Q: What does r²SCAN+rVV10 give for AlEt3 adsorbed on 4H-SiC(0001), with one H on each top Si atom (intact molecule, surface coverage 1.02 nm^-2) (remark: not checked against measurements; counts from the monomer, though the vapour can be largely dimers)?
A: The adsorption energy (negative if bound) is -0.57 eV.

Task: estimate the rev-vdW-DF2//r²SCAN+rVV10 result for SiCl$_{3}$ adsorbed on the hydroxylated α-Al$_{2}$O$_{3}$ (0001) surface (15.3 bridging OH nm⁻²) (intact molecule, surface coverage 0.73 nm^-2) (remark: not checked against measurements; a bond of the surface opens).
Answer: adsorption energy (negative if bound) -0.97 eV

Task: estimate the RPBE-D3//r²SCAN+rVV10 result for WCl5 adsorbed on dried amorphous SiO2, with strained, exposed Si and 1.4 free OH per nm² (coverage 0.69 per nm², intact) (remark: the same calculation in r2SCAN+rVV10 missed its lab check; one small patch, and a learned potential made the glass; the surface is metastable, as it has a lower form; at best metastable, as a reacted form is lower in r2SCAN+rVV10; a bond of the surface opens).
Answer: adsorption energy (negative if bound) -0.84 eV

Task: estimate the vdW-DF2 result for atomic F adsorbed on bare CoSi2(111), ending in a Si-Co-Si trilayer (at an adsorbate coverage of 0.91 per square nanometre) (remark: not checked against measurements).
Answer: adsorption energy (negative if bound) -4.80 eV and adsorption energy (against half a free F2 molecule) -3.88 eV

Q: What does ωB97M-V//r²SCAN+rVV10 give for GaEt3 adsorbed on bare bixbyite In2O3(111) (intact molecule, surface coverage 0.56 nm^-2) (remark: not checked against measurements)?
A: The adsorption energy (negative if bound) is -1.89 eV.

Q: What does HSE06-D3//r²SCAN+rVV10 give for PH$_{3}$ on hydroxylated monoclinic HfO$_{2}$(001) with 7.6 bridging OH per nm² (intact molecule, surface coverage 0.95 nm^-2) (remark: not checked against measurements)?
A: The adsorption energy (negative if bound) is -0.63 eV.

Q: What does RPBE//rev-vdW-DF2 give for HCHO adsorbed on Al/Ni-terminated NiAl(110) (remark: the same calculation in rev-vdW-DF2 missed its lab check)?
A: The adsorption energy (negative if bound) is -0.43 eV and the formation energy (against CH4(g), H2O(g) and H2(g)) is 1.94 eV.

Q: What does optB88-vdW//rev-vdW-DF2 give for Br-precovered (8.8 atoms/nm²), Si-terminated C54-TiSi$_{2}$(111) with adsorbed TiBr$_{4}$ (surface cell area 1.36 nm²) (remark: the same calculation in rev-vdW-DF2 missed its lab check on clean surfaces; the surface itself rearranges; it may split as it lands; the layer has a lower arrangement that the search missed; the search may have missed a lower arrangement of the layer; may include a further rebuilding of the surface; the layer is metastable)?
A: The adsorption energy (negative if bound) is -0.64 eV.